{"compound": "amorphous InGaZnO4", "system": "O atom (neighbours In at 2.05 Å (which has 5 O), In at 2.09 Å (6 O), In at 2.16 Å (6 O); 2.6 Å from the defect) at interstitial H (charge -1; as H on metal; nearest metals In at 1.7 Å, Ga at 2.4 Å, In at 2.6 Å, In at 3.1 Å and In at 3.2 Å)", "method": "LAK on r2SCAN geometries", "remark": "such values missed their lab check; a learned potential made the glass; usually not the lowest form at this charge", "electric quadrupole coupling constant C_Q of the O-17 nucleus [MHz]": 4.03, "electric field gradient asymmetry parameter": 0.28}